- Ge$_{2}$TeS in P4/mmm, #123: DFT-PBE mixing energy relative to GeS and GeTe in the Fm-3m structure 101.7 meV/atom